First-principles data

Crystal & Case & Functional & Bond angle between the newly attached and departing groups [deg] \\
\hline
wet-etch intermediate for aqueous cleavage of the Si-O bond in Si(OSiH$_3$)$_2$(CH$_3$)-OSiH$_3$, a cluster model of carbon-doped oxide low-k, by H$_2$F$_3$⁻ & 3 further explicit waters, etchant at 1 mol/L, associative path; at this point: adduct & B3LYP-D4/C-PCM & 87 \\